Compound, Symmetry, System, Method, Remark, Result
Rh atom inserted into amorphous MgSiO3, -, "q = 0, ensemble mean over amorphous models, lowest-energy site in each", r2SCAN meta-GGA, this method missed its lab check; a learned potential made the glass, shortest interatomic distance from Rh 2.04 Å
amorphous Si4O5N2, -, "reaction Si-O + HCl → Si-Cl + H-O of one molecule with one Si-O bond, at one 1.63 Å bond picked for a low transition state, with the attacked Si bonded to 3 O and 1 N, and the leaving O to 2 Si at an angle of 131° to the bond", r2SCAN+rVV10, this method missed its lab check on reaction energies; a learned potential made the glass; the attacked bond doesn't fully break, "net reaction energy E_rxn (reference: molecule in vacuum and empty glass matrix, negative values favorable) 0.39 eV"
Ca1 O1, Fm-3m, "shear plane (110), shear direction [1-10], remaining stresses zero", HSE06 on r2SCAN geometries, past the first instability in r2SCAN; on a coarse k-mesh that may miss the band edges, energy gap Eg at the strain of maximum r2SCAN stress 4.65 eV
reaction WOCl4(g) + CH3OH(g) → W(s) + CO(g) + 1/2 O2(g) + 4 HCl(g), -, -, rev-vdW-DF2, "this method missed its lab check, putting depositions too far uphill", "electronic energy change of the reaction, ΔE 5.33 eV; reaction free energy at 200 °C with each gas at 1 bar 2.63 eV; reaction free energy at 300 °C with each gas at 1 bar 2.16 eV; reaction free energy at 400 °C with each gas at 1 bar 1.69 eV"
Σ9 (114) twin boundary in B20 CoSi, -, -, r2SCAN meta-GGA, not checked against measurements; r2SCAN probably overstates its magnetism, ideal work of separation referenced to relaxed pristine surfaces 3.08 J/m²
amorphous 1:1:4 indium-gallium-zinc oxide, -, "84 O atoms, defect-free quenched configuration #6", r2SCAN with semicore states, such values missed their lab check; a learned potential made the glass, site-averaged absolute value of C_Q for ¹⁷O (all O sites) 3.01 MHz; magnitude of the ¹⁷O quadrupole coupling constant C_Q averaged over the 25 atoms with 3 metal nearest neighbors 4.43 MHz; magnitude of the ¹⁷O quadrupole coupling constant C_Q averaged over the 59 atoms with 4 metal nearest neighbors 2.41 MHz
"rearranged form of fluorinated β-Ga2O3(010), with terminal F and bridging F", -, "recoil ejection of F from the surface, one trajectory with 6.866 eV imparted along the outward normal to F lying 0.31 Å below the uppermost atom and held to the surface by 2 F-Ga bonds, 1.37 nm² surface cell at 0 K", r2SCAN molecular dynamics, -, strongest attractive force pulling the fluorine atom back towards the surface 3.84 eV/Å; vertical rise Δz of F at maximum force 0.80 Å; ejection angle from the surface normal as the F clears the surface 6 degrees; tangential kinetic energy of the fluorine atom as it breaks free of the surface 0.01 eV; kinetic energy Ek of the slab as the fluorine atom comes free of the surface 0.09 eV; greatest atomic displacement in the substrate at the instant the recoiling F escapes 0.20 Å
zinc-blende SiGe, F-43m, "Nb on Si's site, an ordered alloy, charge 0, spin 1/2, about D2d symmetry, nucleus: Ge with 3 Si at 2.39 to 2.40 Å and 1 Nb at 2.54 Å, 2.54 Å from the atom with the most spin, mean of 4 alike", r2SCAN on HSE06 geometries, -, net spin within the atom's Voronoi cell 0.007 electrons
N1 Zr1, Fm-3m, "uniaxial strain ⊥ (100), zero transverse strain", r2SCAN meta-GGA, past the first instability in r2SCAN, effective elastic modulus of the slowest sound wave at tensile strain ε = 12% 23.7 GPa
α-cristobalite SiO2(101) with 4.9 F per nm², -, "etch step (*O)SiF3 + Cl(g) → *O• + SiClF3(g) (Cl• breaking the last Si-O back bond, from the Si side; once the site has reacted with 2 HF), 1.63 nm² cell", RPBE//r2SCAN+rVV10, r2SCAN+rVV10 missed its lab check on barriers; semilocal DFT tends to lower or remove radicals' barriers, "reaction barrier with respect to the adsorbed reactant 0.87 eV; activation energy of the reverse reaction, measured from the adsorbed products 0.43 eV; overall activation barrier including product desorption (maximum energy increase from any state to a subsequent one) 1.13 eV"
Al2 Pt1, Fm-3m, "La diffusing by the vacancy mechanism, at an Al lattice site with a paired Al vacancy, rich limits bounded by the pure elements or by spontaneously forming vacancies, no competing compounds included", PBEsol on r2SCAN geometries, the same calculation in r2SCAN missed its lab check; may not be converged with the cell's size; diffusion in real samples may be far faster, "activation energy of diffusion with equilibrium vacancies, Pt-rich 1.13 eV; activation energy of diffusion with equilibrium vacancies, Al-rich 2.43 eV"
a free-standing (111) film of 10 cation layers cut from polar orthorhombic (Pca21) HfO2, -, "polar axis c, with 4 H2O taken up on each face and 1 × (H⁺ taken off on the positive face and H⁺ added on the negative face) per 45 Å² cell", r2SCAN+rVV10, not checked against measurements, "effective coordination number in cation layer 1, counted from the positively polarized surface 6.8; effective coordination number in cation layer 2, counted from the positively polarized surface 6.8; effective coordination number in cation layer 3, counted from the positively polarized surface 6.8; effective coordination number in cation layer 4, counted from the positively polarized surface 6.8; effective coordination number in cation layer 5, counted from the positively polarized surface 6.8; effective coordination number in cation layer 6, counted from the positively polarized surface 6.8"